Simulation summary

scalar-relativistic r2SCAN gives an isolated pair of neutral Cr and Mn atoms (lowest electronic state found, spin-unrestricted) (remark: spin-contaminated, so the true ground state's may differ) a net number of unpaired spins (0.2 Å apart) of 3, a net number of unpaired spins (1.4 Å apart) of 1, a net number of unpaired spins (1.5 Å apart) of 1, a net number of unpaired spins (1.6 Å apart) of 1, a net number of unpaired spins (1.8 Å apart) of 1 and a net number of unpaired spins (2 Å apart) of 1.
scalar-relativistic r2SCAN predicts that a pair of neutral Cu and In atoms in vacuum (lowest-lying state found, unrestricted orbitals) has a net number of unpaired spins (1.3 Å apart) of 2, a net number of unpaired spins (1.4 Å apart) of 2, a net number of unpaired spins (1.5 Å apart) of 2, a net number of unpaired spins (1.6 Å apart) of 0.00, a net number of unpaired spins (1.8 Å apart) of 0.00 and a net number of unpaired spins (2 Å apart) of 0.00.
scalar-relativistic Hartree-Fock predicts that a pair of neutral Ga and Hf atoms in vacuum (lowest-lying state found, unrestricted orbitals) (remark: unlike r2SCAN's) has a net number of unpaired spins (2 Å apart) of 5 and a net number of unpaired spins (2.2 Å apart) of 5.
scalar-relativistic r2SCAN predicts that an isolated pair of neutral Ba atoms (lowest electronic state found, spin-unrestricted) has a net number of unpaired spins (2 Å apart) of 2, a net number of unpaired spins (2.2 Å apart) of 2, a net number of unpaired spins (2.4 Å apart) of 2, a net number of unpaired spins (2.6 Å apart) of 2 and a net number of unpaired spins (2.8 Å apart) of 2.